## Ba7Sb4O (C2/m, no. 12)
PBEsol results
K0: 24 GPa

## V6WGe (Amm2), neutral Ge-on-V antisite (site 3 of 4), 32-atom cell
AM05 results
density of states within about 0.4 eV of the Fermi energy: 1.004 states/eV per atom

## Fe3CoNi (110) surface (P4mm, no. 99), slab thickness = 5.2 Å
vdW-DF-C09 results
total magnetic moment per atom: 2.10 μB per atom

## Y2CI2 (R-3m, no. 166)
rVV10 results
K0: 40 GPa

## In2AsSb (P4/nmm), (101) surface, 8.5 Å film
r2SCAN results
density of states within about 0.2 eV of the Fermi energy: 0.354 states/eV per atom

## Hf2Ta5MoC6 (P1, no. 1)
MS-B86bl results
density of states within about 0.4 eV of the Fermi energy: 0.284 states/eV per atom

## Hf2Zr2TiN5 (I4mm, no. 107)
PBEsol results
density of states within about 0.4 eV of the Fermi energy: 0.357 states/eV per atom

## Ti2VSi3 (Amm2)
r²SCAN+D3(BJ)-ATM results
density of states within about 0.4 eV of the Fermi energy: 0.588 states/eV per atom

## NaSrVF6 (P312, no. 149), neutral H_i defect, periodic cell with 27 atoms
r2SCAN results
net spin magnetic moment per cell: 7 μ_B
maximum local spin moment: 2.169 μ_B

## L10 CoPt, Sc_Co defect, sublattice concentration 1/16
HSE06 results
remark: doubtful: it includes the strain energy of another functional's geometry
substitution energy: -2.91 eV

## MgLaPt4Al2 (11-20) surface (R-3m, no. 166), slab thickness = 4.3 Å
HSE06 results
remark: doubtful
density of states within about 0.2 eV of the Fermi energy: 0.367 states/eV per atom

## MoIrAl (Imma, no. 74)
PBEsol results
lowest zone-center optical phonon frequency (negative if imaginary): -58.96 1/cm